## form II of the (21-30) grain boundary in Ru
r2SCAN (CP2K, on a learned potential's structure, mesh ang: 28, transmission mesh ang: 130) results
specific grain boundary resistance: 1.043 fΩ m²

## Cu Σ5(210) GB with a vacancy at its large-volume site (2× supercell)
r2SCAN (CP2K, on a learned potential's structure, mesh ang: 28, transmission mesh ang: 130) results
specific grain boundary resistance: 0.292 fΩ m²

## Ru (10-13) GB with interstitial C (site 1) and a host vacancy (tight site)
LDA (SIESTA, on a learned potential's structure, basis: double-ζ polarised, grid ry: 400, mesh ang: 28, reach ang: 12, transmission mesh ang: 130) results
specific grain boundary resistance: 0.594 fΩ m²

## a Σ11(332) grain boundary in Mo
LDA (CP2K, unrelaxed, basis: double-ζ polarised, mesh ang: 28, reach ang: 12, transmission mesh ang: 130) results
specific grain boundary resistance: 0.889 fΩ m²

## C-doped Cu Σ9(114) grain boundary (interstitial site 1)
r2SCAN (CP2K, on a learned potential's structure, mesh ang: 28, transmission mesh ang: 130) results
specific grain boundary resistance: 0.403 fΩ m²

## 3-fold supercell of the Σ11(113) grain boundary in copper with the atom at the most spacious site replaced by oxygen and the atom at the most crowded site removed
r2SCAN (CP2K, on a learned potential's structure, mesh ang: 28, transmission mesh ang: 130) results
specific grain boundary resistance: 0.552 fΩ m²

## Σ5(310) grain boundary in molybdenum with carbon segregated to interstitial site 1
r2SCAN (CP2K, on a learned potential's structure, transmission mesh ang: 130) results
specific grain boundary resistance: 1.653 fΩ m²

## Ru (10-12) GB with O at both interstitial site 1 and the large-volume substitutional site
r2SCAN (our DFT code, on a learned potential's structure, lead ang: 30, mesh ang: 28, transmission mesh ang: 130) results
specific grain boundary resistance: 0.751 fΩ m²